DFT results

Compound, Method, Remark, Work of separation [J m-2]
"MoSi2 (C11b), (311) twin boundary", RPBE, not checked against measurements, 2.42
(114)[1-10] Σ9 symmetric tilt grain boundary in fcc aluminum, PBEsol, not checked against measurements, 1.89